According to r2SCAN+rVV10, rhombohedral potassium magnesium cadmium arsenide (KMg2Cd2As3) (R-3m, #166) has an avg. Bader charge (K) of 0.78 e, an avg. Bader charge (Mg) of 1.60 e, an avg. Bader charge (Cd) of 0.39 e and an avg. Bader charge (As) of -1.59 e.

According to DFT-r2SCAN, hexagonal Zr-Co-Sn compound Zr2Co3Sn (P6_3/mmc, #194) has an avg. Bader charge (Zr) of 1.36 e, an avg. Bader charge (Co) of -0.66 e and an avg. Bader charge (Sn) of -0.74 e.

At the DFT-r2SCAN level, hexagonal Y-Mg-Ir-Ga compound Y3Mg3Ir2Ga (P-62m, #189) shows an avg. Bader charge (Y) of 1.61 e, an avg. Bader charge (Mg) of 1.44 e, an avg. Bader charge (Ir) of -3.07 e and an avg. Bader charge (Ga) of -3.00 e.

According to r2SCAN+rVV10, orthorhombic yttrium cobalt telluride (Y6CoTe2) (Amm2, #38) has an avg. Bader charge (Y) of 1.07 e, an avg. Bader charge (Co) of -2.77 e and an avg. Bader charge (Te) of -1.83 e.

At the DFT-r2SCAN level, hexagonal hafnium palladium antimonide (Hf6PdSb2) (P-62m, #189) shows an avg. Bader charge (Hf) of 1.00 e, an avg. Bader charge (Pd) of -2.32 e and an avg. Bader charge (Sb) of -1.84 e.

At the r2SCAN+rVV10 level, monoclinic potassium antimonide (KSb) (P2_1/c, #14) shows an avg. Bader charge (K) of 0.76 e and an avg. Bader charge (Sb) of -0.76 e.

At the DFT-r2SCAN level, trigonal Ca-Mg-Au-Ga compound CaMgAu2Ga2 (P-3m1, #164) shows an avg. Bader charge (Ca) of 1.45 e, an avg. Bader charge (Mg) of 1.62 e, an avg. Bader charge (Au) of -1.54 e and an avg. Bader charge (Ga) of 0.01 e.

At the r2SCAN+rVV10 level, monoclinic C9H6Cd2Cl3N7 (P2_1, #4) shows an avg. Bader charge (Cd) of 1.27 e, an avg. Bader charge (C) of 0.40 e, an avg. Bader charge (N) of -0.69 e, an avg. Bader charge (H) of 0.11 e and an avg. Bader charge (Cl) of -0.66 e.

At the r2SCAN+rVV10 level, C16H19BrO3S (P-1) shows an avg. Bader charge (C) of 0.04 e, an avg. Bader charge (H) of 0.03 e, an avg. Bader charge (O) of -1.30 e, an avg. Bader charge (S) of 2.64 e and an avg. Bader charge (Br) of -0.09 e.

According to DFT-r2SCAN, ZrVAl (Imma) has an avg. Bader charge (Zr) of 1.06 e, an avg. Bader charge (V) of -0.21 e and an avg. Bader charge (Al) of -0.84 e.

According to r2SCAN+rVV10, monoclinic C4H12F6N2Si (C2/c, #15) has an avg. Bader charge (N) of -1.11 e, an avg. Bader charge (H) of 0.24 e, an avg. Bader charge (Si) of 3.41 e, an avg. Bader charge (C) of 0.29 e and an avg. Bader charge (F) of -0.87 e.

At the DFT-r2SCAN level, orthorhombic lanthanum iridium silicide (LaIr5Si2) (Immm, #71) shows an avg. Bader charge (La) of 1.66 e, an avg. Bader charge (Ir) of -0.93 e and an avg. Bader charge (Si) of 1.50 e.

According to DFT-r2SCAN, tetragonal potassium zinc hafnium oxide (K2ZnHfO4) (I-4, #82) has an avg. Bader charge (K) of 0.84 e, an avg. Bader charge (Zn) of 1.30 e, an avg. Bader charge (Hf) of 2.49 e and an avg. Bader charge (O) of -1.37 e.

According to DFT-r2SCAN, tetragonal Ba-Sr compound BaSr19 (P4/mmm, #123) has an avg. Bader charge (Ba) of 0.47 e and an avg. Bader charge (Sr) of -0.02 e.

At the DFT-r2SCAN level, monoclinic Mn-Fe-Al compound MnFe3Al (P2_1/c, #14) shows an avg. Bader charge (Mn) of 0.05 e, an avg. Bader charge (Fe) of -0.34 e and an avg. Bader charge (Al) of 0.96 e.

At the DFT-r2SCAN level, hexagonal Li-Ho-Sn compound LiHoSn (P6_3mc, #186) shows an avg. Bader charge (Li) of 0.84 e, an avg. Bader charge (Ho) of 1.45 e and an avg. Bader charge (Sn) of -2.29 e.